Within DFT-r2SCAN, N_O in a-InGaZnO4 (O site coordinated by one Ga (1.86 Å), one In (2.17 Å) and two Zn (2.18, 2.19 Å) in the pristine host) (remark: a learned potential made the glass; not checked against measurements, and a related check on crystals missed; a single hole may be bound too weakly; one site in one model) is found to have an E_c − ε(+/0) of 0.31 eV, an E_c − ε(0/-) of 0.37 eV, an ε(+/0) − E_v of 1.12 eV and an ε(0/-) − E_v of 1.06 eV.